Calculated properties

Task: estimate the BEEF-vdW result for CaZn [Cmcm] (+2.4% shear strain between [100] and [010]).
Answer: electronic DOS in a window of about ±0.2 eV centered on the Fermi energy 0.834 states/eV per atom, energy relative to the unstrained structure 0.718 meV per atom and σ_shear 0.353 GPa

Q: What does sX-LDA give for ordered In₀.₂₅Al₀.₇₅As [Pc, #7] (remark: doubtful: it includes the strain energy of another functional's geometry)?
A: The energy relative to the Pmm2 ordering is 1.161 meV per atom.

Task: estimate the DFT (PBEsol) result for Co2PdFe9 [P4/mmm].
Answer: magnetic moment per atom 2.23 Bohr magnetons per atom

Task: estimate the hybrid DFT (HSE06) result for AgCu2Bi4 [R-3m].
Answer: theoretical bandgap energy 0.00 eV